Computed values

At the harmonic transition-state theory on RPBE//rev-vdW-DF2 level, CH₃CH₂CH₂CH₃* → CH₃CH₂CH₂CH₂* + H* on the Si-terminated (101̄1) surface of hexagonal MoSi₂ shows a log10 k_b (s⁻¹ per site, unit coverages) at 300 °C of -1.2 and a log₁₀ of the surface reaction probability per collision from the gas phase at 300 °C of -19.3. According to harmonic transition-state theory on RPBE//rev-vdW-DF2, the breakup of surface-bound SiH₃OC(CH₃)(CHC(CH₃)(O)) into surface-bound acac and SiH₃ fragments on the IrSi(011) slab terminated by silicon (bulk cell edges b < a < c) (acac: acetylacetonate) (remark: the path may rise further; it probably has a faster way to split; only an estimate, as no saddle converged; further bonds break past the saddle) has a log10 k_b (s⁻¹ per site, unit coverages) at 300 °C of -3.2 and a log₁₀ of the surface reaction probability per collision from the gas phase at 300 °C of -13.1. At the harmonic transition-state theory on rev-vdW-DF2 level, CCNC* → C2* + CN* on Al/Co-terminated CoAl(110) (remark: this method missed its lab check on barriers; the program warned about an electronic state) shows a log10 k_b (s⁻¹ per site, unit coverages) at 300 °C of 1.1. At the harmonic transition-state theory on r2SCAN+rVV10//rev-vdW-DF2 level, the reaction TiBr4* + SiH3* → TiBr3* + SiH3Br* on Si-terminated TiSi(210) (axes b < c < a) (remark: the same calculation in rev-vdW-DF2 missed its lab check on barriers) shows a log10 k_b (s⁻¹ per site, unit coverages) at 300 °C of 4.0. According to harmonic transition-state theory on optB88-vdW//rev-vdW-DF2, the formation of Rh(PF₃)₂* and CH₃C(CH₂)CH₃* from Rh(CH₃C(CH₂)CH₃)(PF₃)₂* on RhAl(110) terminated by both Al and Rh atoms (remark: the same calculation in rev-vdW-DF2 missed its lab check on barriers; no saddle was found on the path) has a log10 k_b (s⁻¹ per site, unit coverages) at 300 °C of 10.1. At the harmonic transition-state theory on r2SCAN+rVV10//rev-vdW-DF2 level, the decomposition of surface-bound WBr₃ to surface-bound WBr₂ and bromine adatom on W(110) (remark: the same calculation in rev-vdW-DF2 missed its lab check on barriers; no saddle, as the path falls straight to the products; a reactant or product has no intact minimum; further bonds break past the saddle) shows a log10 k_b (s⁻¹ per site, unit coverages) at 300 °C of 2.1. According to harmonic transition-state theory on optB88-vdW//rev-vdW-DF2, the conversion of the adsorbed aluminum complex Al(acac)(CH₃)₂ to Al(CH₃)₂* and acac* on IrAl(110) terminated by a plane of aluminum and iridium atoms (acac: acetylacetonate) (remark: the same calculation in rev-vdW-DF2 missed its lab check on barriers; the saddle has no imaginary mode on a rigid slab; the barrier may be far too high, as the path may not begin at the reactant's lowest pose; DFT didn't follow the whole path) has a log10 k_b (s⁻¹ per site, unit coverages) at 300 °C of 6.4 and a log₁₀ of the surface reaction probability per collision from the gas phase at 300 °C of -4.3. According to harmonic transition-state theory on r2SCAN+rVV10//rev-vdW-DF2, the surface reaction Al(CH₃CH(CH₂)CH₃)3(ads) + CuCl(ads) → Al(CH₃CH(CH₂)CH₃)3Cl(ads) + Cu(ads) on θ-CuAl₂(001) with Al termination (remark: the same calculation in rev-vdW-DF2 missed its lab check on barriers; the surface itself rearranges; only an estimate, as no saddle converged; further bonds break past the saddle) has a log10 k_b (s⁻¹ per site, unit coverages) at 300 °C of 2.2. At the harmonic transition-state theory on r2SCAN+rVV10//rev-vdW-DF2 level, the reaction Mo(NH2)Cl3* → Mo(NH)Cl3* + H* on Mo/N-terminated β-Mo2N(001) (remark: the same calculation in rev-vdW-DF2 missed its lab check on barriers; the program warned about an electronic state) shows a log10 k_b (s⁻¹ per site, unit coverages) at 300 °C of 1.6. According to harmonic transition-state theory on RPBE//rev-vdW-DF2, the reaction Ni(dmap)2* → Ni(dmap)* + dmap* on Ni(111) (dmap: 1-dimethylamino-2-propoxide) (remark: DFT didn't follow the whole path) has a log10 k_b (s⁻¹ per site, unit coverages) at 300 °C of 1.3 and a log₁₀ of the surface reaction probability per collision from the gas phase at 300 °C of -14.0. According to harmonic transition-state theory on rev-vdW-DF2, the reaction Ru(cod)(CO)3* → Ru(CO)3* + cod* on Ru(0001) (cod: 1,5-cyclooctadiene) (remark: this method missed its lab check on barriers) has a log10 k_b (s⁻¹ per site, unit coverages) at 300 °C of -8.8 and a log₁₀ of the surface reaction probability per collision from the gas phase at 300 °C of 0.0. At the harmonic transition-state theory on r2SCAN+rVV10//rev-vdW-DF2 level, the reaction Ru(acac)3* → Ru(CH3C(O)CC(CH3)O)(acac)2* + H* on Al-terminated RuAl(100) (acac: acetylacetonate) (remark: the same calculation in rev-vdW-DF2 missed its lab check on barriers; close to its periodic image, so may depend on the cell's size; a much lower path may exist) shows a log10 k_b (s⁻¹ per site, unit coverages) at 300 °C of -27.7. At the harmonic transition-state theory on RPBE//rev-vdW-DF2 level, the reaction Al(CH3CH(CH2)CH3)2(CH3O)* → Al(CH3CH(CH2)CH3)(CH3O)* + CH3CH(CH2)CH3* on Al-terminated Al3Ta(110) (remark: the path may not begin at the reactant's pose) shows a log10 k_b (s⁻¹ per site, unit coverages) at 300 °C of 8.4 and a log₁₀ of the surface reaction probability per collision from the gas phase at 300 °C of -2.9. According to harmonic transition-state theory on optB88-vdW//rev-vdW-DF2, Al–I scission in adsorbed Al(CH₃CH(CH₂)CH₃)2I yielding surface-bound Al(CH₃CH(CH₂)CH₃)2 and I fragments on Al/Sc-terminated Al₃Sc(111) (remark: the same calculation in rev-vdW-DF2 missed its lab check on barriers) has a log10 k_b (s⁻¹ per site, unit coverages) at 300 °C of 9.9 and a log₁₀ of the surface reaction probability per collision from the gas phase at 300 °C of 0.0. According to harmonic transition-state theory on rev-vdW-DF2, the decomposition of surface-bound AlHCl to surface-bound AlH and chlorine adatom on Rh(111) (remark: this method missed its lab check on barriers; the barrier may be far too high, as the path may not begin at the reactant's lowest pose) has a log10 k_b (s⁻¹ per site, unit coverages) at 300 °C of 9.9. According to harmonic transition-state theory on rev-vdW-DF2, the reaction CN* → C* + N* on Ni/Si-terminated NiSi(111) (remark: this method missed its lab check on barriers; the surface itself rearranges) has a log10 k_b (s⁻¹ per site, unit coverages) at 300 °C of 0.5. At the harmonic transition-state theory on r2SCAN+rVV10//rev-vdW-DF2 level, the elementary step TiI₄(ads) + H(ads) → TiI₃(ads) + HI(ads) on the Al-terminated (110) surface of Al₃Ti (remark: the same calculation in rev-vdW-DF2 missed its lab check on barriers; probably too high; only an estimate, as no saddle converged) shows a log10 k_b (s⁻¹ per site, unit coverages) at 300 °C of 11.1. At the harmonic transition-state theory on optB88-vdW//rev-vdW-DF2 level, the surface reaction SiHOCH₃_ads → CH₃O_ads + SiH_ads on TaSi₂(101̄2), Si termination (remark: the same calculation in rev-vdW-DF2 missed its lab check on barriers) shows a log10 k_b (s⁻¹ per site, unit coverages) at 300 °C of 8.7. At the harmonic transition-state theory on RPBE//rev-vdW-DF2 level, the reaction AlH2* + CuI* → AlH2I* + Cu* on Cu(111) (remark: close to its periodic image, so may depend on the cell's size; a lower minimum than the products' lies just after the saddle) shows a log10 k_b (s⁻¹ per site, unit coverages) at 300 °C of 12.3. At the harmonic transition-state theory on rev-vdW-DF2 level, the elementary step BN* → B* + N* on the Si-terminated (011) facet of PtSi (indexed in the cell with b < a < c) (remark: this method missed its lab check on barriers; the surface itself rearranges; a lower minimum than the products' lies just after the saddle; the barrier may be far too high, as the path may not begin at the reactant's lowest pose) shows a log10 k_b (s⁻¹ per site, unit coverages) at 300 °C of 9.1. According to harmonic transition-state theory on r2SCAN+rVV10//rev-vdW-DF2, the reaction iPr-dad* → CH3CH(CH3)NCHCNCH(CH3)CH3* + H* on Co/Si-terminated CoSi(100) (iPr-dad: 1,4-diisopropyl-1,4-diazabutadiene) (remark: the same calculation in rev-vdW-DF2 missed its lab check on barriers; the slab's lower magnetic state isn't used) has a log10 k_b (s⁻¹ per site, unit coverages) at 300 °C of 6.5 and a log₁₀ of the surface reaction probability per collision from the gas phase at 300 °C of 0.0. At the harmonic transition-state theory on rev-vdW-DF2 level, the reaction Mo((CH3)3CN)2(N(CH3)2)* → Mo((CH3)3CN)(N(CH3)2)* + (CH3)3CN* on Mo(321) (remark: this method missed its lab check on barriers; a ligand is bound by another atom than usual) shows a log10 k_b (s⁻¹ per site, unit coverages) at 300 °C of 0.2. At the harmonic transition-state theory on optB88-vdW//rev-vdW-DF2 level, the elementary step NH₃(ads) + Cl(ads) → NH₂(ads) + HCl(ads) on the Si-terminated (111) surface of NiSi₂ (remark: the same calculation in rev-vdW-DF2 missed its lab check on barriers) shows a log10 k_b (s⁻¹ per site, unit coverages) at 300 °C of 13.1. At the harmonic transition-state theory on rev-vdW-DF2 level, NH₃* + O* → NH₂* + OH* on Co(0001) (remark: this method missed its lab check on barriers) shows a log10 k_b (s⁻¹ per site, unit coverages) at 300 °C of 7.6.